DFT results

TiSiO4 (titanium orthosilicate) [I-4m2] by PBEsol => lattice constant a 3.596 Å, lattice parameter c 9.335 Å, volumetric mass density 3.849 g/cm³, mean nearest-neighbour (NN) spacing 1.799 Å, shortest center-to-vertex distance in the Ti coordination polyhedron 1.890 Å, d_max from Ti to its first coordination shell 2.024 Å
hcp zinc metal [P63/mmc] by PBEsol => lattice constant a 2.609 Å, lattice parameter c 4.797 Å, volumetric mass density 7.675 g/cm³, mean nearest-neighbour (NN) spacing 2.609 Å, shortest center-to-vertex distance in the Zn coordination polyhedron 2.609 Å, d_max from Zn to its first coordination shell 2.833 Å; vs experiment: a = 2.665, c = 4.947 Å (293 K), density = 7130 kg/m³, or 7.13 g/cm³ (293 K)